According to r2SCAN meta-GGA, monoclinic Ni6AuZn5 (space group P2/m, no. 10) has a formation energy of -0.19 eV per atom.
According to r2SCAN meta-GGA, hexagonal Pb6SeS5 (space group P-62m, no. 189) has a volume of 27.5 Å³ per atom.